Computed values

[HSE06] hexagonal La2O3, C-on-O substitution, charge 0, spin 1, on the O site with 6 La at a mean 2.73 Å, about C2h symmetry, nucleus: La with 6 O at 2.34 to 2.76 Å and 1 C at 2.79 Å, 2.79 Å from the atom with the most spin, mean of 4 alike (remark: the isotropic part lacks core polarization): ¹³⁹La isotropic hyperfine coupling constant = 47.3 MHz, anisotropic HF constant b of ¹³⁹La (defined by A∥ = a + 2b) = 13.6 MHz